Simulation summary

Q: What does r2SCAN meta-GGA give for a neutral Hf vacancy (site 1 of 2) in Hf2Pt3Pd3 (P63/mmc) (32-atom cell, from the pure elements)?
A: The formation energy is 6.37 eV.

Task: estimate the r2SCAN meta-GGA result for a neutral tin-on-platinum antisite defect (Sn_Pt) in triclinic SnPd₈Pt₂ (P1̄, No. 2) (33-atom host supercell, chemical potentials taken from the elemental phases).
Answer: formation energy -1.85 eV

Q: What does DFT-LDA give for a neutral Ag vacancy in chalcopyrite AgAlS2 (I-42d) (40-atom cell, from the pure elements) (remark: doubtful: it includes the strain energy of another functional's geometry)?
A: The formation energy is 1.34 eV.

Q: What does DFT (PBEsol) give for a neutral vacancy on the cobalt sublattice (V_Co) in tetragonal Al₃Co₂Nb (P4/mmm, No. 123) (24-atom host supercell, chemical potentials taken from the elemental phases)?
A: The formation energy is 1.28 eV.

Task: estimate the SG4 result for a neutral Ir vacancy in Nb2IrSi2 (C2/m) (30-atom cell, from the pure elements) (remark: doubtful: it includes the strain energy of another functional's geometry).
Answer: formation energy 1.78 eV

Q: What does r2SCAN meta-GGA give for a neutral vacancy on the hafnium sublattice (V_Hf) (site 1 of 2) in orthorhombic Ru₄ZrHf₃ (Pmmm, No. 47) (32-atom host supercell, chemical potentials taken from the elemental phases)?
A: The formation energy is 4.27 eV.

Q: What does N12 give for a neutral copper-on-iron antisite defect (Cu_Fe) in cubic Fe₄MnCuO₈ (F4̄3m, No. 216) (28-atom host supercell, chemical potentials taken from the elemental phases) (remark: doubtful: it includes the strain energy of another functional's geometry)?
A: The formation energy is 1.64 eV.

Task: estimate the r2SCAN+D3(BJ) result for a neutral vacancy on the oxygen sublattice (V_O) in monoclinic BaP₂O₄H₄ (P2/c, No. 13) (44-atom host supercell, chemical potentials taken from the elemental phases).
Answer: formation energy 4.57 eV

Task: estimate the DFT (PBEsol) result for a neutral Se interstitial in CuGeAsSe (R3m) (28-atom cell, from the pure elements).
Answer: formation energy 1.67 eV

Q: What does DFT (PBEsol) give for a neutral niobium-on-tungsten antisite defect (Nb_W) in cubic AlWNb₆ (Pm3̄, No. 200) (32-atom host supercell, chemical potentials taken from the elemental phases)?
A: The formation energy is 0.21 eV.

Task: estimate the r2SCAN+rVV10 result for a neutral vacancy on the lead sublattice (V_Pb) in hexagonal Pb₃NiY₅ (P6₃/mcm, No. 193) (36-atom host supercell, chemical potentials taken from the elemental phases).
Answer: formation energy 3.13 eV

Task: estimate the r2SCAN+rVV10 result for a neutral Cd-on-Te antisite (next to 4 Cd) in Cd5HgSe4Te2 (Cm) (36-atom cell, from the pure elements) (remark: doubtful: it includes the strain energy of another functional's geometry).
Answer: formation energy 3.00 eV

Q: What does MS0 give for a neutral Fe-on-Sb antisite (next to 2 Co and 1 Fe) in FeCoSb4 (P2/m) (24-atom cell, from the pure elements) (remark: doubtful: it includes the strain energy of another functional's geometry)?
A: The formation energy is 2.62 eV.

Q: What does r2SCAN+rVV10 give for a neutral vacancy on the gallium sublattice (V_Ga) (site 1 of 2) in monoclinic AlGa₂In₄P₇ (Cm, No. 8) (42-atom host supercell, chemical potentials taken from the elemental phases)?
A: The formation energy is 4.98 eV.

Q: What does r2SCAN meta-GGA give for a neutral copper-on-yttrium antisite defect (Cu_Y) in hexagonal CuNi₃Y₂ (P6₃/mmc, No. 194) (36-atom host supercell, chemical potentials taken from the elemental phases)?
A: The formation energy is 0.41 eV.

Task: estimate the DFT-LDA result for a neutral titanium-on-germanium antisite defect (Ti_Ge) (next to 2 Ge and 8 Mo) in triclinic Mo₈Ti₂Ge₃Si₃ (P1, No. 1) (32-atom host supercell, chemical potentials taken from the elemental phases) (remark: doubtful: it includes the strain energy of another functional's geometry).
Answer: formation energy 0.58 eV

Q: What does SevenNet-0 (machine-learned potential) give for a neutral bismuth-on-strontium antisite defect (Bi_Sr) (site 2 of 4) in tetragonal Bi₄Sr₁₀O₃ (I4/mmm, No. 139) (34-atom host supercell, chemical potentials taken from the elemental phases)?
A: The formation energy is 0.95 eV.

Task: estimate the DFT (PBEsol) result for a neutral sodium-on-bismuth antisite defect (Na_Bi) (11-fold site) in trigonal Bi₂Na₅Cs (P3m1, No. 156) (32-atom host supercell, chemical potentials taken from the elemental phases) (remark: doubtful).
Answer: formation energy 2.00 eV

Task: estimate the DFT-LDA result for a neutral Sn-on-Te antisite (site 6 of 7) in Sn4Ge4SeTe7 (P1) (32-atom cell, from the pure elements) (remark: doubtful: it includes the strain energy of another functional's geometry).
Answer: formation energy 1.43 eV

Task: estimate the PET-OMAD-S (machine-learned potential) result for a neutral I-on-Pb antisite (site 2 of 2) in InPb2I5 (Fmmm) (32-atom cell, from the pure elements) (remark: doubtful: the cell's symmetry or starting geometry may have kept it from a lower structure).
Answer: formation energy 2.42 eV

Task: estimate the PET-MAD-S 1.6 (machine-learned potential) result for a neutral S vacancy in Hf4AuC2S (P-6m2) (32-atom cell, from the pure elements).
Answer: formation energy 4.47 eV

Task: estimate the r2SCAN+SOC result for a neutral Cu vacancy (site 4 of 5) in AuCu5Sn3Bi3 (P3m1) (36-atom cell, from the pure elements) (remark: doubtful: it includes the strain energy of another functional's geometry).
Answer: formation energy 0.41 eV

Task: estimate the DFT (PBEsol) result for a neutral hydrogen interstitial defect (Hᵢ) in tetragonal Sn₂Sc₅Sb (I4/mcm, No. 140) (32-atom host supercell, chemical potentials taken from the elemental phases).
Answer: formation energy -1.14 eV

Task: estimate the r2SCAN meta-GGA result for a neutral As vacancy (site 2 of 4) in InGa6As7 (I-4m2) (28-atom cell, from the pure elements).
Answer: formation energy 3.43 eV